DFT results

Sn2Ge2RuP4 (space group P1) by r²SCAN → average electron effective mass 0.21 m0
monoclinic PbSn5Te6 (space group C2/m) by HSEsol (remark: doubtful) → average electron effective mass 0.12 m0
Mg2ZnCdS4 (space group Cm) by PBEsol → average electron effective mass 0.21 m0
rhombohedral ClH2La (space group R-3m), freestanding sheet, 3 monolayers by rVV10 → average electron effective mass 2.03 m0
orthorhombic BeCd2Te3 (space group Cmc21) by PBEsol → average electron effective mass 0.11 m0
tetragonal HfN2Zn (space group I-42d) by PBEsol → average electron effective mass 0.60 m0
triclinic AgAu3Cd2O8 (space group P-1) by r²SCAN → average electron effective mass 1.31 m0
monoclinic C3N6Y2 (space group C2/m) by OFR2 → average electron effective mass 0.79 m0